Computed values

When SnCa2 (P63/mmc, hexagonal) is calculated with r²SCAN+rVV10, the bandwidth of hyperbolic dispersion is 0.00 eV, the CIELAB chroma is 7, the CIELAB lightness is 80, the a* (+ red, − green) is -5, the b* is 4 and the solar absorptance α_s (flat surface) is 53 %.

We ran r²SCAN on CaMg2 (Fd-3m) and found that its bandwidth of hyperbolic dispersion is 0.00 eV, its CIELAB chroma is 19, its CIELAB lightness is 92, its a* (+ red, − green) is -3, its b* is 19 and its smallest principal value of ħω_p is 5.26 eV.